orthorhombic Co3Fe3Ga2 (Pmmm, orthorhombic) | rev-vdW-DF2 | DOS near EF (about ±0.4 eV): 0.825 states/eV per atom | spin polarization near the Fermi level: -26.11 % | highest spin magnetic moment among all atomic sites: 2.656 μB